Simulation summary

Formula	Case	Method	Remark	Log10 of the uptake rate on nitrided Si over that on SiO2 (150 °C)	Log10 of the uptake rate on nitrided Si over that on SiO2 (250 °C)	Log10 of the uptake rate on nitrided Si over that on SiO2 (350 °C)
Si(100)-(2×1), with one NH2 and one H on each dimer, and every NH2 on the same side of the row versus amorphous SiO2 with 4.1 OH per nm²	initial uptake of methoxo(methyl)bis(methylcyclopentadienyl)hafnium with no inhibitor, precursor at 10 Pa	transition-state theory on ωB97M-V//r²SCAN+rVV10 (no better than guessing on published processes)	r2SCAN+rVV10 missed its lab check on sticking probabilities; first steps on ideal surfaces, not a film's selectivity; one patch of a glass that a learned potential made; the reference surface relaxed to a lower form; the slab has a lower form; this approach missed its lab check on selectivity	-11.0	-9.3	-7.7